DFT results

r2SCAN meta-GGA run on ScInSnTe4, two-dimensional crystal (remark: doubtful) finished: ionisation energy = 4.80 eV